DFT (PBEsol) predicts that hexagonal TaPbSe$_{2}$ in P$\bar{6}$m2 has a resistivity of a square wire of width 8 nm at 300 K of 43.7 μΩ cm.

DFT (PBEsol) gives tetragonal Al$_{2}$Pd$_{2}$Ba in I4/mmm (wavelength: 633, thickness: 10) a b* value of 27, a C*$_{ab}$ of 27, a solar absorptance α$_{s}$ (flat surface) of 29 %, a daylight transmittance at a film thickness of 10 nm of 50 %, a hyperbolic bandwidth of 0.00 eV and an absolute reflectance anisotropy between polarizations at 633 nm of 11 points.

evGW0 gives NaAuS2 in C2/m a computed energy gap of 1.51 eV.

r2SCAN, from the optical spectrum predicts that Mo$_{6}$InS$_{8}$ Chevrel phase has a plasma frequency ω$_{p}$ of the free electrons of 1.66 eV.

HSE06 with spin-orbit coupling predicts that rhombohedral GeSbTe in R$\bar{3}$m has a bandgap calculated using HSE06 with SOC of 0.00 eV, a signed inversion gap at the HSE06 level (positive if normal, negative if inverted) of -0.33 eV and a HSE06 topologically non-trivial gap of 0.00 eV.

DFT (r2SCAN) predicts that tetragonal AlTcGe in I4mm has a V/N of 14.1 Å³ per atom.

DFT (r2SCAN) predicts that CaYAs2 in R-3m has a V/N of 25.8 Å³ per atom.

DFT (r2SCAN) gives trigonal Bi$_{2}$YNa$_{3}$ in P$\bar{3}$m1 a ΔE$_{f}$ of -0.64 eV per atom.

DFT (r2SCAN) predicts that orthorhombic AlAgCl$_{4}$ in Pmn2$_{1}$ has a ρ$_{calc}$ of 2.96 g/cc, an E$_{hull}$ (compound itself excluded from the hull) of 7 meV atom⁻¹ and an E$_{coh}$ per atom of 3.36 eV per atom.

linear response in r2SCAN gives cubic Zn$_{5}$Pt$_{4}$Ge$_{3}$ in P$\bar{4}$3m a λ of 0.90.

anisotropic Eliashberg theory in PBEsol gives AlB2-type YB$_{2}$ in P6/mmm a superconducting critical temperature T$_{c}$ (anisotropic Migdal–Eliashberg) of 0.6 K.

r2SCAN+D3 gives tetragonal BaN$_{2}$ in P4$_{2}$/mnm a smallest eigenvalue of the plasma frequency tensor of 3.17 eV and a solar absorptance α$_{s}$ (flat surface) of 40 %.

hybrid DFT (HSE06) predicts that zircon-type YAsO$_{4}$ in I4$_{1}$/amd has a computed energy gap of 6.11 eV.

r2SCAN, of the electrons alone, at long wavelengths gives weberite-type NbSm$_{3}$O$_{7}$ in C222$_{1}$ a refr. index of 2.119 and a double refraction of 0.045.

r2SCAN, of the electrons alone, at long wavelengths predicts that orthorhombic Mg$_{2}$OsC$_{6}$N$_{6}$ in Immm has a double refraction of 0.076 and a refr. index of 1.518.

r2SCAN, from the optical spectrum gives hexagonal Pt$_{3}$Li$_{5}$Sb$_{3}$ in P6$_{3}$/mmc a plasma frequency ω$_{p}$ of the free electrons of 5.02 eV.

DFT (r2SCAN) gives monoclinic SrLi$_{4}$Ge$_{2}$O$_{7}$ in Cc (remark: without LO-TO splitting) a highest Γ-point phonon frequency of 803 cm-1.

linear response in PBEsol gives cubic Rh$_{6}$Sc$_{2}$C in Fm$\bar{3}$m a λ of 0.24.

DFT (r2SCAN) predicts that cubic NbZnF$_{6}$ in Fm$\bar{3}$m has a ρ$_{calc}$ of 3.54 g/cc, an E$_{hull}$ (compound itself excluded from the hull) of 34 meV atom⁻¹ and an E$_{coh}$ per atom of 4.63 eV per atom.

r2SCAN+rVV10 gives Cs2LiCeCl6 in Fm-3m a ΔE$_{f}$ of -2.50 eV per atom.

DFT (r2SCAN) gives monoclinic ScCuPbS$_{3}$ in C2/m a ΔE$_{f}$ of -1.18 eV per atom.

r2SCAN+rVV10 gives monoclinic Na$_{2}$NO$_{3}$Cl in P2/c a magnetization M of 0.00 μ_B/atom.

r2SCAN+rVV10 predicts that SrInSn2 in I4/mcm has a magnetization M of 0.00 μ_B/atom.

hybrid DFT (HSE06) gives orthorhombic SnKCl$_{3}$ in Pnma a computed min. direct gap of 4.11 eV.

DFT (r2SCAN) gives NdRe4Si2 in Cmmm, #65 a V/N of 17.1 Å³ per atom.

r2SCAN+rVV10 predicts that orthorhombic Sn$_{2}$MnF$_{6}$ in Fmm2 has a ΔE$_{f}$ of -2.55 eV per atom.

r2SCAN with independent particles and HSE06's gap, where absorption reaches 1 per μm predicts that SrZn3ZrN4 in P42/m (remark: by direct transitions alone, 0.18 eV above the indirect gap) has a photon energy at which the absorption coefficient reaches 1 μm⁻¹ of 2.96 eV.

r2SCAN+rVV10 gives KLiSe3 in Cmc21 a ρ$_{calc}$ of 3.71 g/cc, an E$_{hull}$ (compound itself excluded from the hull) of 101 meV atom⁻¹ and an E$_{coh}$ per atom of 2.94 eV per atom.

hybrid DFT (HSE06) gives KBiF4 in P21/m, #11 a computed energy gap of 6.20 eV.

DFT (r2SCAN) gives triclinic Pb$_{2}$BO$_{3}$F in P1 (gap: HSE06, wavelength: 589, thickness: 500) a computed Kane parameter E$_{p}$ for the transition across the lowest direct bandgap of 0.27 eV.

DFT (r2SCAN) predicts that orthorhombic IrPS in Pmn2$_{1}$ has a ΔE$_{f}$ of -0.85 eV per atom.

hybrid DFT (HSE06) predicts that orthorhombic Si$_{5}$H$_{4}$ in Imm2 has a computed energy gap of 2.54 eV.